When substitutional germanium on the magnesium site (6-fold site) in magnesium orthosilicate (space group Cmc2_1) (1 of 20 replaced) is calculated with GGA-PBEsol, the substitutional energy is 5.15 eV.

When Mn substituting for Zn (site 4 of 5) in CdZn5O6 (space group Pm) (1 in 10) is calculated with GGA-PBEsol, the substitutional energy is 0.42 eV.